Computed values

Formula & Symmetry & Case & Method & Remark & Result \\
\hline
atomically adsorbed iodine on CH$_3$-covered TaSi$_2$(10$\bar{1}$2) (Si-terminated, initial CH$_3$ coverage 7.9/nm²) & - & slab cell with a surface area of 1.53 nm² & rev-vdW-DF2 & this method missed its lab check on clean surfaces; the surface itself rearranges; an adsorbed state may be short-lived; the layer has a lower arrangement that the search missed & binding energy to the surface (negative if bound) -2.33 eV; ΔΔE_ads vs. clean surface (positive = weaker binding) 0.45 eV \\
perovskite-phase CaTiO$_3$ with 2 sodium substituted for calcium and 1 oxygen vacancy for every 8 formula units & - & most stable configuration found, fully relaxed, P1 symmetry, pseudocubic a ≤ b ≤ c & r2SCAN+rVV10 & not checked against measurements; the perovskite cell's tilts and polarity may come from its cation order; includes local shifts around the defects & average polar displacement of Ti along a 0.036 Å; average polar shift of Ti in the b direction 0.081 Å; avg. Ti polar shift ∥ c 0.015 Å \\
diamond (Fd-3m) with Tl_C defects at a concentration of 2.8×10²¹ cm⁻³ (site fraction 1.56%) & - & periodically repeated neutral dopants, lattice constants fixed at the undoped r2SCAN values, no SOC & LAK on r2SCAN geometries & not checked against measurements; one dopant per cell can't show mixed charge states & free carriers per dopant in the host bands 0.00 \\
low-cristobalite SiO$_2$(101) (single-silanol coverage: 4.9 nm⁻²) & - & band of the skeletal bend at CH bonded to two C and Ir (mixed with the skeletal bend at Ir bonded to four C and two O; the higher in wavenumber of 2 such; one mode per cell) at the reacting site after the step O-H* + Ir(EtCp)(cod) → O-Ir(cod)* + EtCpH (cod = 1,5-cyclooctadiene), 1.6 nm² per periodic cell & r2SCAN+rVV10 & the product may have lower forms & fraction of the band's vibrational character from the assigned motion 53 % \\
Ru & P6$_3$/mmc, #194 & cleavage through a sheet of Ir on Ru sites in the (0001) plane, Γ_Ir = 3.95 nm⁻² (1 per 4 primitive 2D cells), cell charge q = 0, cleaved between atomic planes spaced by 2.13 Å & DFT (r2SCAN) & - & rigid decohesion energy at an opening of 0.25 Å 0.475 J/m²; rigid decohesion energy at an opening of 0.45 Å 1.206 J/m²; rigid decohesion energy at an opening of 0.51 Å 1.439 J/m²; rigid decohesion energy at an opening of 0.65 Å 1.979 J/m²; rigid decohesion energy at an opening of 0.9 Å 2.878 J/m²; rigid decohesion energy at an opening of 1.4 Å 4.238 J/m² \\
gas-phase proton-transfer reaction Ti(OH)$_3$Br + H$_2$O → Ti(OH)$_4$ + HBr & - & - & transition-state theory with Eckart tunneling on ωB97M-V//ωB97X-D3(BJ) & this method missed its lab check on rates & base-10 logarithm of the limiting high-pressure rate constant k$_∞$ in cm³ molecule⁻¹ s⁻¹ at 100 °C -16.4; base-10 logarithm of the limiting high-pressure rate constant k$_∞$ in cm³ molecule⁻¹ s⁻¹ at 200 °C -15.9; base-10 logarithm of the limiting high-pressure rate constant k$_∞$ in cm³ molecule⁻¹ s⁻¹ at 300 °C -15.5; base-10 logarithm of the limiting high-pressure rate constant k$_∞$ in cm³ molecule⁻¹ s⁻¹ at 400 °C -15.2 \\
hydrogenated amorphous silicon-carbon alloy (a-SiC:H) with 42 at.% H (model composition Si$_{40}$C$_{44}$H$_{60}$) & - & reaction Si-C + HBr → Si-Br + H-C of one molecule with one Si-C bond, one representative site: d(Si–C) = 1.92 Å, attacked Si neighbors 4 C, leaving C neighbors 2 H + 2 Si, ∠Si–C–X = 103°, 109°, 120° from this bond & r2SCAN+rVV10 & the glass is a bond-switching model & zero-point energy correction to the pre-reaction complex energy (relative to the free gas and the empty glass) 0.09 eV; ZPVE contribution to the reaction energy ΔE$_r$ (w.r.t. the gas-phase reactant and guest-free glass) 0.20 eV \\
orthorhombic Sb$_2$Se$_3$ & Pnma, #62 & Pt-on-Sb substitution, at the 4c position, 6 × Se at ⟨d⟩ = 2.95 Å & hybrid DFT (HSE06) & spin-orbit coupling matters here, and is left out; less sure for a partly filled d or f shell; a charge may not be stable & (-/3-) CTL above the VBM 1.29 eV; (-/3-) CTL below the CBM 0.16 eV \\
Si(100)-(2×1), with one F on each dimer atom & - & surface F atom (bonded to Si, and to Al of the adsorbate; 0.1 Å above the adsorbate-free surface's top heavy atom) beside intact adsorbed AlCl3, coverage 0.85 per nm² & PBEsol ΔSCF on r2SCAN+rVV10 geometries & its lab check passed, but had no case like this; at best metastable, as a reacted form is lower & E$_B$(F 1s) (adsorbate-free surface E$_{vac}$ = 0, calibrated to one experimental line) 693.28 eV \\
amorphous ternary oxide containing indium and zinc in a mole ratio of 2 to 1 & - & O atom (bonded to 3 In and 1 Zn; 1.71 Å from the defect) at an O vacancy holding two H (charge +2; as one H on metal and a hydroxyl; the missing O was bonded to 4 In; nearest metals In at 1.9 Å, In at 2.4 Å, In at 2.5 Å, In at 2.9 Å and Zn at 3.5 Å) & DFT (r2SCAN) & not checked against measurements; a learned potential made the glass; without the cell's charged background, about 0.2 eV higher per unit of positive charge; with the core hole its sign may differ & initial-state ΔBE(O 1s) vs. the O mean in the defect-free film -0.13 eV; O 1s binding energy shift without final-state effects, relative to the same atom in the absence of the defect 0.10 eV \\
rutile (TiO$_2$) & - & Ru-on-Ti substitution, N↑ − N↓ equivalent to 2 μB at q = 0 and 1 μB at q = -1 & HISS & depends on the cell's size; this method missed its lab check & (0/-) CTL above the VBM 2.57 eV; (0/-) CTL below the CBM 1.59 eV \\
a C dangling bond (backed by three C, a C on a Si site of the top layer) near the interface of SiO2 on the polar faces of 4H-SiC (model 4) & - & 0.9 Å into the 4H-SiC from interface 1, the Si face, (0001), of 4H-SiC against SiO2, total charge 0, reaction: C-H + NH3 → C-NH2 + H2 & hybrid DFT (HSE06) & one path at one site in one model; the bonds that change differ from those named; not checked against measurements & energy of the reaction's starting structure, taking the isolated uncharged passivated site plus NH$_3$ in vacuum as zero 0.57 eV; E$_{TS}$ − [E(neutral passivated site) + E(NH$_3$, gas)] 4.47 eV; final-state energy E$_{FS}$ measured from the neutral passivated site and gas-phase NH$_3$ at infinite separation 1.53 eV \\